Calculated properties

Calculations on the etch step (*Si)2(*SiH)GeF + HF(g) → (*Si)(*SiH)GeF2 + *SiH (HF breaking the Ge-Si back bond; Ge in place of the reacting Si atom) on Si(100)-(2×1):H with one H on each dimer atom (1.18 nm² surface cell) with transition-state theory on RPBE//r2SCAN+rVV10 (remark: r2SCAN+rVV10 missed its lab check on barriers) yield a log10 of the pseudo-first-order rate constant in s⁻¹ per free site, from the gas at 1 Torr and 25 °C of -22.9, a log10 of the pseudo-first-order rate constant in s⁻¹ per free site, from the gas at 1 Torr and 250 °C of -11.8, a log10 of the pseudo-first-order rate constant in s⁻¹ per free site, from the gas at 1 Torr and 600 °C of -5.7 and a log10 of the kinetic constant in s⁻¹ for the adsorbed molecule passing over the barrier at 25 °C of -15.7.
Calculations on the reaction SiH2Cl2* → SiHCl2* + H* on Si-terminated IrSi(011) (axes b < a < c) with r2SCAN+rVV10//rev-vdW-DF2 (remark: the same calculation in rev-vdW-DF2 missed its lab check) yield a forward barrier E_a,fwd, referenced to the adsorbed reactant of 0.01 eV and an apparent activation barrier, referenced to the gas-phase reactant of -0.51 eV.
With ωB97M-V with measured sublimation enthalpies and rev-vdW-DF2's formation energy of the solid, we obtain for the reaction Ir(acac)3(g) + 9/2 Al(CH3)2Cl(g) → IrAl3(s) + 3/2 AlCl3(g) + 3 CH2CCHCCH(g) + 6 CO(g) + 27/2 H2(g) + 3 CH3(g) (acac: acetylacetonate) (remark: this method missed its lab check) a ΔH_298K for the reaction of 23.58 eV.
Calculations on the aqueous equilibrium [GeF3(OH)2]⁻ + HF ⇌ [GeF4(OH)(H2O)]⁻ with LC-ωPBE-D3(BJ)/SMD//B3LYP-D4 with no outer waters (remark: not checked against measurements, and ωB97M-V/SMD's mean absolute error on binding constants is 8.1 log units) yield a logarithm of the equilibrium constant (log_10 K) at 25 °C of 2.9.